{"compound": "Gd₂O₃(110) (Ia-3)/CsPbBr₃(110) (Pm-3m)", "method": "r²SCAN+rVV10", "work of separation [J m⁻²]": 0.772, "shortest film–substrate distance [Å]": 2.13, "interface dipole potential step ΔV [eV]": -2.19}